First-principles data

crystal; system; theory; remark; result
polar orthorhombic (Pca21) HfO2 with Ta on 12.5% of the cation sites and compensating vacancies on 3.12% of the cation sites; stress-free, one quasi-random Hf27Ta4O64 cell, single domain, axis 1 the long one and 3 along the polarization as counted from fluorite; r2SCAN+rVV10; not checked against measurements; "C11 381 GPa; C22 382 GPa; C33 376 GPa; C23 120 GPa; C13 107 GPa; C12 140 GPa"
cleavage of the SnF4–H2O bond in gas-phase SnF4(OH2); -; PBE0-D3(BJ)//ωB97X-D3(BJ); not checked against measurements; bond dissociation energy (BDE) at 0 K 0.68 eV